Calculated properties

PBEsol on HSE06 geometries run on m-O2Zr, complex of an oxygen vacancy and gallium replacing zirconium (VO–GaZr), charge 0, spin 1/2, on the O site with 3 Zr at a mean 2.09 Å, about C1 symmetry, nucleus: Zr with 6 O at 2.04 to 2.26 Å, with the most spin (remark: hardly checked against measurements for such a metal; this charge is never the stable one; much of the isotropic part may be the PAW potential's error; the isotropic part is numerically unsure by about 3 MHz; the orbital term is left out, and may be large; the isotropic part lacks core polarization) finished: ⁹¹Zr isotropic hyperfine coupling constant = -73.8 MHz
r2SCAN on HSE06 geometries run on ordered Hf0.5Zr0.5O2 [Pc], complex of yttrium replacing hafnium and lanthanum replacing hafnium (YHf–LaHf), polar orthorhombic phase, Hf and Zr in alternate (001) planes, charge -1, spin 1/2, about C1 symmetry, nucleus: Zr with 7 O at 2.03 to 2.28 Å, 2.07 Å from the atom with the most spin (remark: this charge is never the stable one; the isotropic part is numerically unsure by about 3 MHz; the isotropic part lacks core polarization; in a test radical the isotropic part was over 25% off the all-electron value) finished: ⁹¹Zr isotropic hyperfine coupling constant = 12.7 MHz